Calculations on Li_Zr substitutional defect in amorphous Ni50Zr50 (averaged over sites) with r²SCAN (remark: a learned potential made the glass) yield a Bader charge of Li of 0.83 e, a Bader volume of Li of 3.3 Å³, a magnetic moment of Li of 0 μB and a distance from Li to its nearest atom of 2.51 Å.
With r²SCAN, we obtain for an extra Li atom in amorphous Ti47N33O20 (relaxed from the largest voids, mean over sites) (remark: a learned potential made the glass) a Bader charge of Li (at the easiest hop's saddle) of 0.86 e, a Bader volume of Li (at the easiest hop's saddle) of 2.9 Å³, a magnetic moment of Li (at the easiest hop's saddle) of 0 μB and a distance from Li to its nearest atom (at the easiest hop's saddle) of 1.83 Å.
With r²SCAN, we obtain for lithium incorporated on the silicon sublattice (Li_Si) in orthorhombic Ni2Si (Pnma) a Bader charge of Li of 0.83 e, a magnetic moment of Li of 0 μB, a relaxation volume of -1.3 Å³, a shortest Li-Ni distance of 2.34 Å and a shortest Li-Si distance of 2.95 Å.
With r²SCAN, we obtain for an extra Li atom in amorphous Ta4N (relaxed from the largest voids, mean over sites) (remark: a learned potential made the glass) a Bader charge of Li (at rest) of 0.80 e, a Bader volume of Li (at rest) of 2.7 Å³, a magnetic moment of Li (at rest) of 0 μB and a distance from Li to its nearest atom (at rest) of 2.18 Å.
With r²SCAN, we obtain for Li migration by the vacancy mechanism in Mo3Al (Pm-3n) (on Mo's site, paired with a vacancy of Mo) a Bader charge of Li (at the transition state) of 0.82 e, a magnetic moment of Li (at the transition state) of 0 μB, a relaxation volume (at the transition state) of -1.7 Å³, a shortest Li-Mo distance (at the transition state) of 2.49 Å and a shortest Li-Al distance (at the transition state) of 2.59 Å.
Calculations on Li on W's site in amorphous W39Si23N38 (mean over sites) with r²SCAN (remark: a learned potential made the glass) yield a Bader charge of Li of 0.86 e, a Bader volume of Li of 3.1 Å³, a magnetic moment of Li of 0 μB and a distance from Li to its nearest atom of 2.00 Å.
Calculations on Li on Ir's site in IrSi (Pnma) with r²SCAN yield a Bader charge of Li of 0.84 e, a magnetic moment of Li of 0 μB, a relaxation volume of 0.5 Å³, a shortest Li-Si distance of 2.42 Å and a shortest Li-Ir distance of 2.70 Å.
With r²SCAN, we obtain for Li on Mo's site in amorphous MoN (mean over sites) (remark: a learned potential made the glass) a Bader charge of Li of 0.87 e, a Bader volume of Li of 2.8 Å³, a magnetic moment of Li of 0 μB and a distance from Li to its nearest atom of 1.94 Å.
With r²SCAN, we obtain for an extra Li atom in amorphous HfAl2O5 (charge +1, mean over cells' lowest sites) (remark: a learned potential made the glass) a Bader charge of Li of 0.90 e and a net spin moment of 0.0 μB.
Calculations on Ga on Al's site next to Li on Al's site in wurtzite AlN (P63mc) (charge -2, atom: Li with 4 N at 2.01 to 2.06 Å, part of the defect) with r²SCAN yield a Bader charge of Li (ground state) of 0.83 e.
With r²SCAN, we obtain for interstitial Li in V2N (P-31m) a Bader charge of Li of 0.74 e, a magnetic moment of Li of 0 μB, a relaxation volume of 5.5 Å³, a shortest Li-V distance of 2.17 Å and a shortest Li-N distance of 2.17 Å.